Simulation summary

formula; space group; case; method; remark; work function [eV]
(010)-oriented Ge1 Pd1 Zr1 surface; Pnma; slab thickness = 7.9 Å; PBEsol; -; 4.32
(11-20)-oriented Al1 Au1 Ti1 surface; P-6m2; slab thickness = 8.7 Å; r2SCAN+SOC; -; 4.61
(010)-oriented Na2 O3 U1 surface; C2/m; slab thickness = 10.2 Å; PBEsol; doubtful; 2.33
(110)-oriented La3 Ni4 Si2 surface; C2/m; slab thickness = 14.9 Å; r2SCAN; -; 3.35
Tl2CdGeS4; I-42m; (001) surface, 13.0 Å film; r2SCAN; doubtful; 5.61
(101)-oriented La1 Sc5 Zn4 surface; P4/mmm; slab thickness = 6.5 Å; LDA; -; 3.59
MgGa12; Im-3; (001) surface, 3.9 Å film; r2SCAN; -; 4.28
Ca1 Cl2 O2 Pb2; -; V_Cl^{×} in a sheet, 35-atom simulation cell; LDA; doubtful; 3.92
(101)-oriented Au3 Ca2 Sr1 surface; P4/mmm; slab thickness = 3.4 Å; rev-vdW-DF2; -; 3.19
Nb1 S6 Sn2; -; two-dimensional crystal; SOGGA; -; 6.01
(110)-oriented Au1 Cu4 surface; I4/m; slab thickness = 12.4 Å; PBEsol; -; 4.43
LaCr2P2; I4/mmm; (101) surface, 3.6 Å film; r2SCAN; doubtful; 3.98
(11-20)-oriented Al1 In2 N4 Sc1 surface; R3m; slab thickness = 4.7 Å; r2SCAN+D3(BJ)-ATM; -; 4.43
(110)-oriented Co2 Ge1 Ni2 Si3 surface; Fmm2; slab thickness = 4.4 Å; r2SCAN; doubtful; 4.86
(11-20)-oriented Hf3 O1 surface; P6322; slab thickness = 11.0 Å; r2SCAN; -; 3.44
(110)-oriented Au1 In3 Ti4 surface; P4/mmm; slab thickness = 6.2 Å; PBEsol; -; 4.18